Compound & Symmetry & Case & Functional & Remark & Result \\
\hline
trimolybdenum silicide & Pm$\bar{3}$n, #223 & P bound to the Mo vacancy, 6 Mo and 3 Si around the phosphorus atom & r2SCAN+rVV10 on rescaled r2SCAN geometries & not checked against measurements & E$_b$ of interstitial P to the vacancy (no ZPE, E$_b$ > 0 for attraction) 6.46 eV; trapping energy of interstitial phosphorus at the vacancy (positive if trapping is favourable, including r2SCAN zero-point energy) 6.49 eV \\
single Cl-for-O substitution in an amorphous oxide with cation composition In:Ga:Zn = 2:1:2 & - & O site originally coordinated by Ga (1.80 Å), Zn (1.96 Å) and In (2.10 Å) & HSE06 & a learned potential made the glass; not checked against measurements; one site in one model & Fermi level, counted upwards from the conduction band minimum, at which the ion takes two electrons and parts into a neutral O vacancy and a distant ion (charge +1) 0.47 eV \\